Calculated properties

Calculations on the (0001) surface of WFeP8 (space group P-31c) (ending in half a plane of Fe over P) with DFT (r2SCAN) yield an E_vac − EF of 4.45 eV.
Calculations on the (001) surface of SrRhPdBi2 (space group P21/m) (ending in Sr over Bi) with r2SCAN+rVV10 yield an E_vac − EF of 2.20 eV.
With DFT (r2SCAN), we obtain for Cr8Cu3S16Sn(10-11) surface (space group R3m, no. 160) (terminated by S (out of 3 S) over Cr and 2 S) an E_vac − EF of 5.54 eV.
With DFT (r2SCAN), we obtain for the (10-11) surface of Sr2Ni3CuSi2 (space group P3m1) (ending in half a plane of Ni over Si) an E_vac − EF of 4.18 eV.
With DFT (r2SCAN), we obtain for AuCa(110) surface (space group Cmcm, no. 63) (terminated by Au over Ca) an E_vac − EF of 3.46 eV.
Calculations on As2Eu4O(101) surface (space group I4/mmm, no. 139) (terminated by half a plane of EuO over Eu) with r2SCAN+rVV10 yield an E_vac − EF of 2.36 eV.
Calculations on the (11-20) surface of SnBi3 (space group R-3m) (ending in SnBi over 2 Bi) with r2SCAN+rVV10 yield an E_vac − EF of 4.10 eV.
Calculations on the (011) surface of MoMnAs2 (space group Pmn21) (ending in As over As and 2 Mn) with DFT (r2SCAN) yield an E_vac − EF of 4.94 eV.
Calculations on As4Eu3Pd4(001) surface (space group Pmmm, no. 47) (terminated by half a plane of Eu over As) with DFT (r2SCAN) yield an E_vac − EF of 2.56 eV.
With DFT (r2SCAN), we obtain for As4Ta5(310) surface (space group I4/m, no. 87) (terminated by As (out of TaAs) over Ta, As, Ta (out of TaAs) and Ta) an E_vac − EF of 3.84 eV.
Calculations on the (100) surface of Mo3Co2N (space group P4132) (ending in Mo over Co) with DFT (r2SCAN) yield an E_vac − EF of 4.35 eV.
Calculations on ordered LaPd2In0.5Ga0.5(10-10) surface (space group P-3m1, no. 164) (terminated by half a plane of InGa over LaPd2) with DFT (r2SCAN) yield an E_vac − EF of 3.70 eV.
With DFT (r2SCAN), we obtain for MnScSi(10-10) surface (space group P-62m, no. 189) (terminated by Sc over Si and Mn) an E_vac − EF of 3.43 eV.
Calculations on the (011) surface of Hf3TiSb2 (space group Immm) (ending in Sb over Ti) with DFT (r2SCAN) yield an E_vac − EF of 4.24 eV.
With DFT (r2SCAN), we obtain for Cr4HfTa(111) surface (space group F-43m, no. 216) (terminated by 3 Cr over Hf) an E_vac − EF of 4.96 eV.
Calculations on As2Sc3Te(10-11) surface (space group P63/mmc, no. 194) (terminated by Te (out of AsTe) over 2 Sc (out of 3 Sc), Sc, As (out of AsTe) and As) with DFT (r2SCAN) yield an E_vac − EF of 3.56 eV.
Calculations on AgCuPSe4(100) surface (space group I-4, no. 82) (terminated by Se over Se and AgCuP) with r2SCAN+rVV10 yield an E_vac − EF of 5.28 eV.
Calculations on the (110) surface of PdP3 (space group Im-3) (ending in P over 2 P) with DFT (r2SCAN) yield an E_vac − EF of 4.96 eV.
Calculations on Bi6MgNb3O18(001) surface (space group P1, no. 1) (terminated by O over O and Nb2O) with DFT (r2SCAN) yield an E_vac − EF of 6.62 eV.
With DFT (r2SCAN), we obtain for the (103) surface of BaMn2Ge2 (space group I4/mmm) (ending in Mn over Ge) an E_vac − EF of 3.38 eV.
With DFT (r2SCAN), we obtain for the (101) surface of Cu2MnAlSe4 (space group I-4) (ending in Se over Mn, Se and Al) an E_vac − EF of 5.80 eV.
In experiments on Cs (bcc, Im-3m), the work function is 1.9 eV (single crystal, (111) face). With DFT (r2SCAN), we obtain for the (111) surface of Cs (space group Fm-3m) (ending in Cs over Cs) an E_vac − EF of 2.07 eV.
With DFT (r2SCAN), we obtain for marcasite-type CoSe2(010) surface (terminated by Se over Co) an E_vac − EF of 4.88 eV.
With DFT (r2SCAN), we obtain for L12 Co3Ta(100) surface (terminated by TaCo over 2 Co) an E_vac − EF of 4.49 eV.